| Formula | Symmetry | System | Functional | Theoretical E_g (direct) [eV] | measured |
|---|---|---|---|---|---|
| ScInN2 | P3m1, No. 156 | - | LAK | 1.968 | - |
| Al2AsSb | Pmn2_1, No. 31 | - | r2SCAN+D3(BJ) | 1.092 | - |
| γ-indium monoselenide | R3m, No. 160 | - | GW (G0W0@HSE06) | 1.599 | smallest direct gap 1.35 eV (rhombohedral) |
| Mg2CdZn2Se5 | R3m, No. 160 | +1.5% isotropic strain within the (0001) plane | HSE | 2.190 | - |